orthorhombic PrRu₂B₂ in Fddd, orthorhombic by r2SCAN → CIELAB lightness L* 77, a* (CIELAB colour) 2, CIE b* 3, C* value in CIELAB color space 4